Within GGA-PBEsol, a CdSnP₂(11-20) slab in P3m1 (slab thickness = 6.2 Å) is found to have a surface energy of 0.55 J m⁻².

Within GGA-PBE, the (100) surface of Sr2NiMoO6 in I4/m (5.6 Å film) (remark: not the ground state) is found to have a surface energy of 0.71 J m⁻².

a TiNbC(11-20) slab in P3m1 (slab thickness = 6.1 Å) was studied in GGA-PBEsol, where its surface energy equals 3.07 J m⁻².

a CoNiCu(010) slab in Imm2 (slab thickness = 3.5 Å) was studied in PET-OMat-S (machine-learned potential), where its surface energy equals 2.10 J m⁻².

Within GGA-PBEsol, an Al₅PAs₄(100) slab in Imm2 (slab thickness = 8.0 Å) is found to have a surface energy of 0.84 J m⁻².

Within MACE-MPA-0 (machine-learned potential), a cubic LaH₂(110) slab (slab thickness = 9.9 Å) is found to have a surface energy of 0.85 J m⁻².

Within revTPSS, a LaSO(110) slab in Cmce (slab thickness = 8.0 Å) (remark: doubtful: it includes the strain energy of another functional's geometry) is found to have a surface energy of 0.93 J m⁻².

a LiBO₂(010) slab in P2₁/c (slab thickness = 8.7 Å) was studied in r²SCAN, where its surface energy equals 0.70 J m⁻².

Within rigid-ion Morse (force field), the (110) face of anatase (TiO₂) (slab thickness = 5.3 Å) is found to have a surface energy of 1.98 J m⁻². As measured, TiO2 (anatase, I41/amd) has a mean surface energy of 0.74 J/m² (anhydrous surface).

Within GGA-PBEsol, a NaCd(010) slab in Pmmn (slab thickness = 10.5 Å) is found to have a surface energy of 0.32 J m⁻².

Within GGA-PBEsol, a HfBiZn(110) slab in P4/mmm (slab thickness = 9.1 Å) (remark: doubtful: the cells may differ in a second way, such as a distortion that only some of them made, so their differences needn't come from the stated change) is found to have a surface energy of 0.69 J m⁻².

a TiP(11-20) slab in P6₃/mmc (slab thickness = 5.2 Å) was studied in GGA-PBEsol, where its surface energy equals 1.94 J m⁻².

a LaRhSi₃(100) slab in I4mm (slab thickness = 6.4 Å) was studied in GGA-PBEsol, where its surface energy equals 1.35 J m⁻².

Within MACE-MPA-0 (machine-learned potential), a CaCN₂(11-20) slab in R-3m (slab thickness = 9.3 Å) is found to have a surface energy of 0.74 J m⁻².

Within r²SCAN, the (010) surface of In3GaAlP5 in Imm2 (4.0 Å film) (remark: doubtful: it includes the strain energy of another functional's geometry) is found to have a surface energy of 0.65 J m⁻².

an Au(111) slab (slab thickness = 12.0 Å) was studied in GGA-PBE, where its surface energy equals 0.68 J m⁻². In the lab, Au (Fm-3m) shows a mean surface energy of 1.4 J/m² (solid-vapor).

Within GGA-PBE, a c-BP(110) slab (slab thickness = 20.8 Å) (remark: doubtful: it includes the strain energy of another functional's geometry) is found to have a surface energy of 1.98 J m⁻².

Within GGA-PBEsol, a HgZnSe₂(10-10) slab in P6₃mc (slab thickness = 3.6 Å) is found to have a surface energy of 0.24 J m⁻².

Within GGA-PBE, a Pb₂SnSeTe₂(100) slab in Imm2 (slab thickness = 4.4 Å) (remark: doubtful: it includes the strain energy of another functional's geometry) is found to have a surface energy of 0.23 J m⁻².

Within PET-OMat-S+D3(BJ) (machine-learned potential), an In₅GaAs₆(010) slab in Cm (slab thickness = 13.0 Å) is found to have a surface energy of 0.66 J m⁻².

Within GGA-PBEsol, a wurtzite ZnSe(11-20) slab in P6₃mc (slab thickness = 7.9 Å) is found to have a surface energy of 0.37 J m⁻². Experimentally, ZnSe (F-43m) has a surface energy of 0.6 J/m² ((110) face, fracture energy, fracture experiments).

Within r²SCAN, the (10-10) surface of wurtzite MgO in P63mc (11.4 Å film) (remark: doubtful: it includes the strain energy of another functional's geometry) is found to have a surface energy of 1.49 J m⁻². Experimentally, MgO (Fm-3m) has a surface energy of 1.2 J/m² (experimental).

a PtPdSi₂(100) slab in Pmn2₁ (slab thickness = 7.2 Å) was studied in MACE-MPA-0 (machine-learned potential), where its surface energy equals 1.43 J m⁻².

Within MACE-MPA-0 (machine-learned potential), an In₄GaSb₅(100) slab in Imm2 (slab thickness = 9.1 Å) is found to have a surface energy of 0.39 J m⁻².

a Ni₂AgSn(110) slab in Fm-3m (slab thickness = 4.3 Å) was studied in PET-OMAD-S (machine-learned potential), where its surface energy equals 1.17 J m⁻².

Within SevenNet-l3i5 (machine-learned potential), a rutile-type RhO₂(100) slab (slab thickness = 8.9 Å) is found to have a surface energy of 1.47 J m⁻².

Within GGA-PBEsol, a TaP(11-20) slab in P-6m2 (slab thickness = 11.5 Å) is found to have a surface energy of 2.86 J m⁻².

an Au₃Ag(010) slab in C2/m (slab thickness = 8.6 Å) was studied in GGA-PBEsol, where its surface energy equals 1.21 J m⁻².

a TiCo(110) slab in Pm-3m (slab thickness = 4.1 Å) was studied in r²SCAN (remark: doubtful: it includes the strain energy of another functional's geometry), where its surface energy equals 2.18 J m⁻².

Within r2SCAN+D4, a SrZn₂Sb₂(11-20) slab in P-3m1 (slab thickness = 6.8 Å) (remark: doubtful: it includes the strain energy of another functional's geometry) is found to have a surface energy of 0.59 J m⁻².

Within RPBE, a Nb(111) slab (slab thickness = 17.9 Å) (remark: doubtful: it includes the strain energy of another functional's geometry) is found to have a surface energy of 2.28 J m⁻². Measurements on Nb (Im-3m) find a mean surface energy of 2.21 J/m² (at melting point, in vacuum, zero creep).

Within SCAN, an orthorhombic MgSiN₂(010) slab in Pna2₁ (slab thickness = 16.2 Å) (remark: doubtful: it includes the strain energy of another functional's geometry) is found to have a surface energy of 2.16 J m⁻².